compound  space group  case  method  result
Ba1 Br1 P1 Sr1  R3m  -  DSH  calculated direct gap E$_g$,dir 2.631 eV
Al2 Ga1 Se3  C2/m  on the lattice of GaAl2Te3  rev-vdW-DF2  calculated direct gap E$_g$,dir 0.924 eV
As2 Ba1 Zn2  P$\bar{3}$m1  +2% biaxial strain in the (0001) plane  HSE06 hybrid DFT  calculated direct gap E$_g$,dir 0.657 eV; median optical transition energy 3.699 eV
Ag1 Ba1 Lu1 S3  Cmcm  +1% biaxial strain in the (001) plane, other dimensions held  HSE06 hybrid DFT  calculated direct gap E$_g$,dir 2.821 eV